Simulation summary

Compound	Symmetry	System	Method	Work function [eV]
HfZrCoNi	Amm2	(110)-oriented surface, 7.6-Å-thick slab	mBEEF	4.02